At the r²SCAN level, Y2Mg3In [Fmmm] shows a 11 component of the elastic stiffness tensor in Voigt notation of 74.1 GPa, a 12 component of the elastic stiffness tensor in Voigt notation of 27.9 GPa, a 13 component of the elastic stiffness tensor in Voigt notation of 28.6 GPa, a 22 component of the elastic stiffness tensor in Voigt notation of 104 GPa, a 23 component of the elastic stiffness tensor in Voigt notation of 22.5 GPa and a 33 component of the elastic stiffness tensor in Voigt notation of 106 GPa.

At the r²SCAN level, La2Rh6Sb [C2/m] shows a 44 component of the elastic stiffness tensor in Voigt notation of 29.1 GPa, a 55 component of the elastic stiffness tensor in Voigt notation of 53.8 GPa, a 66 component of the elastic stiffness tensor in Voigt notation of 53.5 GPa, a 15 component of the elastic stiffness tensor in Voigt notation of 6.8 GPa, a 25 component of the elastic stiffness tensor in Voigt notation of -7.5 GPa and a 35 component of the elastic stiffness tensor in Voigt notation of -1.2 GPa.

According to r²SCAN, KVO3 (potassium metavanadate) [No. 57] has a 11 component of the elastic stiffness tensor in Voigt notation of 41.6 GPa, a 12 component of the elastic stiffness tensor in Voigt notation of 25.0 GPa, a 13 component of the elastic stiffness tensor in Voigt notation of 22.5 GPa, a 22 component of the elastic stiffness tensor in Voigt notation of 49.5 GPa, a 23 component of the elastic stiffness tensor in Voigt notation of 17.3 GPa and a 33 component of the elastic stiffness tensor in Voigt notation of 76.1 GPa.

According to r²SCAN, intermetallic V5Zn2 [No. 139] has a 11 component of the elastic stiffness tensor in Voigt notation of 207 GPa, a 12 component of the elastic stiffness tensor in Voigt notation of 103 GPa, a 13 component of the elastic stiffness tensor in Voigt notation of 97.7 GPa, a 33 component of the elastic stiffness tensor in Voigt notation of 174 GPa, a 44 component of the elastic stiffness tensor in Voigt notation of 64.3 GPa and a 66 component of the elastic stiffness tensor in Voigt notation of 77.3 GPa.

At the r²SCAN level, CrIO6Rb [No. 5] shows a 11 component of the elastic stiffness tensor in Voigt notation of 183 GPa, a 12 component of the elastic stiffness tensor in Voigt notation of 78.6 GPa, a 13 component of the elastic stiffness tensor in Voigt notation of 20.0 GPa, a 22 component of the elastic stiffness tensor in Voigt notation of 166 GPa, a 23 component of the elastic stiffness tensor in Voigt notation of 19.0 GPa and a 33 component of the elastic stiffness tensor in Voigt notation of 53.8 GPa.

According to r²SCAN, BCa3O3P [No. 194] has a 11 component of the elastic stiffness tensor in Voigt notation of 171 GPa, a 12 component of the elastic stiffness tensor in Voigt notation of 45.6 GPa, a 13 component of the elastic stiffness tensor in Voigt notation of 32.4 GPa, a 33 component of the elastic stiffness tensor in Voigt notation of 105 GPa and a 44 component of the elastic stiffness tensor in Voigt notation of 38.4 GPa.

At the r²SCAN level, AlKO12P4 [No. 12] shows a 46 component of the elastic stiffness tensor in Voigt notation of -2.0 GPa.

At the r2SCAN+U level, As2Ba2CoO8 [No. 2] shows a 45 component of the elastic stiffness tensor in Voigt notation of -3.2 GPa, a 46 component of the elastic stiffness tensor in Voigt notation of -0.1 GPa and a 56 component of the elastic stiffness tensor in Voigt notation of 6.1 GPa.

According to r²SCAN, intermetallic Ba2Pd2In [No. 15] has a 46 component of the elastic stiffness tensor in Voigt notation of 3.9 GPa.

At the r²SCAN level, Sr6PdPt2 [P-31m] shows a 11 component of the elastic stiffness tensor in Voigt notation of 44.4 GPa, a 12 component of the elastic stiffness tensor in Voigt notation of 20.6 GPa, a 13 component of the elastic stiffness tensor in Voigt notation of 20.4 GPa, a 33 component of the elastic stiffness tensor in Voigt notation of 46.3 GPa, a 44 component of the elastic stiffness tensor in Voigt notation of 14.0 GPa and a 15 component of the elastic stiffness tensor in Voigt notation of -1.4 GPa.

At the r²SCAN level, Ca2MgAsP [Cmc21] shows a 11 component of the elastic stiffness tensor in Voigt notation of 117 GPa, a 12 component of the elastic stiffness tensor in Voigt notation of 31.4 GPa, a 13 component of the elastic stiffness tensor in Voigt notation of 31.0 GPa, a 22 component of the elastic stiffness tensor in Voigt notation of 89.4 GPa, a 23 component of the elastic stiffness tensor in Voigt notation of 31.3 GPa and a 33 component of the elastic stiffness tensor in Voigt notation of 72.0 GPa.

At the r²SCAN level, Cu2PdF6 (copper palladium fluoride) [No. 15] shows a 11 component of the elastic stiffness tensor in Voigt notation of 73.8 GPa, a 12 component of the elastic stiffness tensor in Voigt notation of 41.0 GPa, a 13 component of the elastic stiffness tensor in Voigt notation of 31.0 GPa, a 22 component of the elastic stiffness tensor in Voigt notation of 61.0 GPa, a 23 component of the elastic stiffness tensor in Voigt notation of 15.4 GPa and a 33 component of the elastic stiffness tensor in Voigt notation of 28.5 GPa.

At the r²SCAN level, Sr3Au2 [P4/mbm] shows a 11 component of the elastic stiffness tensor in Voigt notation of 51.2 GPa, a 12 component of the elastic stiffness tensor in Voigt notation of 24.8 GPa, a 13 component of the elastic stiffness tensor in Voigt notation of 27.9 GPa, a 33 component of the elastic stiffness tensor in Voigt notation of 46.9 GPa, a 44 component of the elastic stiffness tensor in Voigt notation of 16.9 GPa and a 66 component of the elastic stiffness tensor in Voigt notation of 12.7 GPa.

At the r2SCAN+rVV10 level, NiN2S2 [C2/m] (remark: elastically unstable) shows a 11 component of the elastic stiffness tensor in Voigt notation of 113 GPa, a 12 component of the elastic stiffness tensor in Voigt notation of 30.2 GPa, a 13 component of the elastic stiffness tensor in Voigt notation of 6.2 GPa, a 22 component of the elastic stiffness tensor in Voigt notation of 112 GPa, a 23 component of the elastic stiffness tensor in Voigt notation of 5.7 GPa and a 33 component of the elastic stiffness tensor in Voigt notation of 13.1 GPa.

At the r2SCAN+U+rVV10 level, Cr3O8 (chromium oxide) [No. 12] shows a 46 component of the elastic stiffness tensor in Voigt notation of -24.8 GPa.

According to r2SCAN+rVV10, Ag2AsBaS4 [No. 23] (remark: elastically unstable) has a 44 component of the elastic stiffness tensor in Voigt notation of -1.8 GPa, a 55 component of the elastic stiffness tensor in Voigt notation of 7.1 GPa and a 66 component of the elastic stiffness tensor in Voigt notation of 10.0 GPa.